Calculated properties

When As_{Cu} in cuprite (Cu2O) (1 in 16) is calculated with r²SCAN+D3(BJ)-ATM (remark: doubtful: the moment doesn't fit the electron count, so bands are partly filled on this k-mesh), the total spin moment ms of the cell is 1.852 Bohr magnetons and the highest spin moment of any atom is 0.302 Bohr magnetons.